DFT results

Crystal & Case & Method & Remark & Result \\
\hline
amorphous indium gallium oxide with an atomic In:Ga ratio of 2:1 & In atom (bonded to 5 O and 1 H; to 6 O without the defect; 2.21 Å from the defect) at an O vacancy holding two H (charge 0; as two H on metals; the missing O was bonded to 4 In; nearest metals In at 2.2 Å, In at 2.2 Å, In at 2.3 Å, In at 2.4 Å and Ga at 3.7 Å) & HSE06 on r2SCAN geometries & such values missed their lab check, which had only other elements; a learned potential made the glass & ¹¹⁵In C_Q -182 MHz \\
amorphous indium gallium oxide with an atomic In:Ga ratio of 3:1 & In atom (neighbours O at 2.01, 2.12, 2.16 and 2.23 Å; H at 1.84 Å; nearest metal In at 3.29 Å; 1.84 Å from the defect) at an O vacancy holding two H (charge 0; as two H on metals; the missing O was bonded to 4 In; nearest metals In at 2.2 Å, In at 2.2 Å, In at 2.2 Å, In at 2.4 Å and In at 3.7 Å) & r2SCAN meta-GGA & such values missed their lab check, which had only other elements; a learned potential made the glass & ¹¹⁵In C_Q -189 MHz; asymmetry parameter of the nuclear quadrupole interaction 0.65 \\